1. Mg8ScPt6 (R-3), (0001) facet, slab thickness = 10.8 Å: HSE06 mean density of states in a window of roughly ±0.2 eV centred on EF 0.366 states/eV per atom
2. IrPdSi2 (P2_1/m): OFR2 mean density of states in a window of roughly ±0.2 eV centred on EF 0.232 states/eV per atom
3. Ti5Ni3Pd3Al (Imm2): r²SCAN mean density of states in a window of roughly ±0.4 eV centred on EF 1.038 states/eV per atom, ΔH_mix relative to Ti5Ni6Al (Immm) and Ti5Pd6Al (Immm) 36.31 meV per atom
4. Y3Ag2Al7 (C2/m), Sn incorporated on the Al sublattice (6-fold site), substitution level 1/21: MS1 mean density of states in a window of roughly ±0.4 eV centred on EF 0.319 states/eV per atom
5. h-WO3 (P6/mmm), Ag incorporated on the W sublattice, doped with 16.7% silver: PBEsol (remark: doubtful: the moment doesn't fit the electron count, so bands are partly filled on this k-mesh) calculated energy of the lowest unoccupied state relative to the highest occupied state 0.000 eV
6. Cs3CoCl5 (I4/mcm), Se incorporated on the Cl sublattice (next to 1 Co), substitution level 1/20: WC net spin magnetization integrated over the cell 13 μ_B, max. atomic spin moment ms 2.537 μ_B
7. RhNiAl2 (Fm-3m): PBEsol ΔHf -0.83 eV per atom
8. Rh2Ni5Al7 (P2/m), neutral Al vacancy (site 1 of 4), 28-site supercell: PBEsol mean density of states in a window of roughly ±0.4 eV centred on EF 0.481 states/eV per atom